DFT results

Q: What does r2SCAN give for Sb on Si's site next to Te on Si's site in diamond cubic Si (Fd-3m) (net spin 1 μB at charge +2 and 0 μB at charge +1) (remark: it has rearranged away from the named sites; the pair isn't bound at some charges; from an extrapolated curve; such values missed their lab check)?
A: The E(q = +2, Req of q = +1) − E(q = +2, Req of q = +2) is 0.48 eV.